Computed values

| compound | symmetry | functional | result |
|---|---|---|---|
| Y3Zn9Sn2 | #71 | DFT-r2SCAN | states at the Fermi level per eV per atom of its element (Y 4d) 0.91; states at the Fermi level per eV per atom of its element (Zn 3d) 0.011; states at the Fermi level per eV per atom of its element (Sn 5s) 0.022; states at the Fermi level per eV per atom of its element (Sn 5p) 0.25 |
| HfTi7N8 | #225 | DFT-r2SCAN | states at the Fermi level per eV per atom of its element (Hf 5d) 0.28; states at the Fermi level per eV per atom of its element (Ti 3d) 0.80; states at the Fermi level per eV per atom of its element (N 2p) 0.11 |
| YCo2Al5 | #71 | DFT-r2SCAN | states at the Fermi level per eV per atom of its element (Y 4d) 0.48; states at the Fermi level per eV per atom of its element (Co 3d) 0.98; states at the Fermi level per eV per atom of its element (Al 3p) 0.30 |
| Sr2MnInS5 | #36 | DFT-r2SCAN | states at the Fermi level per eV per atom of its element (Sr 4d) 0.014; states at the Fermi level per eV per atom of its element (Mn 3d) 0.20; states at the Fermi level per eV per atom of its element (In 5s) 0.00; states at the Fermi level per eV per atom of its element (In 5p) 0.004; states at the Fermi level per eV per atom of its element (S 3p) 0.098 |
| Cr4CoIr3 | #139 | DFT-r2SCAN | states at the Fermi level per eV per atom of its element (Cr 3d) 1.11; states at the Fermi level per eV per atom of its element (Co 3d) 1.32; states at the Fermi level per eV per atom of its element (Ir 5d) 0.81 |
| CoPd2Cu | #166 | DFT-r2SCAN | states at the Fermi level per eV per atom of its element (Co 3d) 1.55; states at the Fermi level per eV per atom of its element (Pd 4d) 0.62; states at the Fermi level per eV per atom of its element (Cu 3d) 0.12 |
| InTiS2 | #166 | DFT-r2SCAN | states at the Fermi level per eV per atom of its element (In 5s) 0.14; states at the Fermi level per eV per atom of its element (In 5p) 0.35; states at the Fermi level per eV per atom of its element (Ti 3d) 1.32; states at the Fermi level per eV per atom of its element (S 3p) 0.10 |
| Zr5Al4 | #193 | DFT-r2SCAN | states at the Fermi level per eV per atom of its element (Zr 4d) 0.94; states at the Fermi level per eV per atom of its element (Al 3p) 0.26 |
| Ba2Pd4InSn3 | #115 | DFT-r2SCAN | states at the Fermi level per eV per atom of its element (Ba 5d) 0.69; states at the Fermi level per eV per atom of its element (Pd 4d) 0.29; states at the Fermi level per eV per atom of its element (In 5s) 0.060; states at the Fermi level per eV per atom of its element (In 5p) 0.80; states at the Fermi level per eV per atom of its element (Sn 5s) 0.059; states at the Fermi level per eV per atom of its element (Sn 5p) 0.83 |
| ThCd2 | #191 | DFT-r2SCAN | states at the Fermi level per eV per atom of its element (Th 6d) 1.19; states at the Fermi level per eV per atom of its element (Th 5f) 0.39; states at the Fermi level per eV per atom of its element (Cd 4d) 0.017 |
| Rb2CuCrS4 | #70 | r2SCAN+rVV10 | states at the Fermi level per eV per atom of its element (Cu 3d) 0.21; states at the Fermi level per eV per atom of its element (Cr 3d) 1.73; states at the Fermi level per eV per atom of its element (S 3p) 0.44 |
| Sr2MgPd3Ge4 | #115 | DFT-r2SCAN | states at the Fermi level per eV per atom of its element (Sr 4d) 0.41; states at the Fermi level per eV per atom of its element (Pd 4d) 0.32; states at the Fermi level per eV per atom of its element (Ge 4s) 0.064; states at the Fermi level per eV per atom of its element (Ge 4p) 0.61 |
| Ag2AsO4 | Fddd | DFT-r2SCAN | states at the Fermi level per eV per atom of its element (Ag 4d) 0.47; states at the Fermi level per eV per atom of its element (As 4s) 0.002; states at the Fermi level per eV per atom of its element (As 4p) 0.016; states at the Fermi level per eV per atom of its element (O 2p) 0.19 |
| Sr6RhAg | P-31c | DFT-r2SCAN | states at the Fermi level per eV per atom of its element (Sr 4d) 0.66; states at the Fermi level per eV per atom of its element (Rh 4d) 0.11; states at the Fermi level per eV per atom of its element (Ag 4d) 0.019 |
| BaPd6Sb4 | P-6m2 | DFT-r2SCAN | states at the Fermi level per eV per atom of its element (Ba 5d) 0.40; states at the Fermi level per eV per atom of its element (Pd 4d) 0.29; states at the Fermi level per eV per atom of its element (Sb 5s) 0.055; states at the Fermi level per eV per atom of its element (Sb 5p) 0.47 |
| La6GeAs2Se3 | #12 | r2SCAN+rVV10 | states at the Fermi level per eV per atom of its element (Se 4p) 0.051 |
| CeFe2Al10 | #63 | DFT-r2SCAN | states at the Fermi level per eV per atom of its element (Ce 5d) 0.24; states at the Fermi level per eV per atom of its element (Ce 4f) 1.25; states at the Fermi level per eV per atom of its element (Fe 3d) 0.34; states at the Fermi level per eV per atom of its element (Al 3p) 0.076 |
| Zr6AlSe2 | #58 | DFT-r2SCAN | states at the Fermi level per eV per atom of its element (Zr 4d) 0.84; states at the Fermi level per eV per atom of its element (Al 3p) 0.17; states at the Fermi level per eV per atom of its element (Se 4p) 0.050 |
| Cr2B | #62 | DFT-r2SCAN | states at the Fermi level per eV per atom of its element (Cr 3d) 0.93; states at the Fermi level per eV per atom of its element (B 2p) 0.10 |
| Sr3Zn4Al2 | C2/m | DFT-r2SCAN | states at the Fermi level per eV per atom of its element (Sr 4d) 0.64; states at the Fermi level per eV per atom of its element (Zn 3d) 0.008; states at the Fermi level per eV per atom of its element (Al 3p) 0.67 |
| Hf2Ru3Ir3 | #47 | DFT-r2SCAN | states at the Fermi level per eV per atom of its element (Hf 5d) 0.62; states at the Fermi level per eV per atom of its element (Ru 4d) 1.25; states at the Fermi level per eV per atom of its element (Ir 5d) 0.78 |
| Pd3AuSn | #15 | DFT-r2SCAN | states at the Fermi level per eV per atom of its element (Pd 4d) 0.29; states at the Fermi level per eV per atom of its element (Au 5d) 0.13; states at the Fermi level per eV per atom of its element (Sn 5s) 0.11; states at the Fermi level per eV per atom of its element (Sn 5p) 0.43 |
| Zr3Rh2Zn | #123 | DFT-r2SCAN | states at the Fermi level per eV per atom of its element (Zr 4d) 0.84; states at the Fermi level per eV per atom of its element (Rh 4d) 0.56; states at the Fermi level per eV per atom of its element (Zn 3d) 0.012 |
| Ir2MoSi | P4/mmm | DFT-r2SCAN | states at the Fermi level per eV per atom of its element (Ir 5d) 0.17; states at the Fermi level per eV per atom of its element (Mo 4d) 0.45; states at the Fermi level per eV per atom of its element (Si 3p) 0.050 |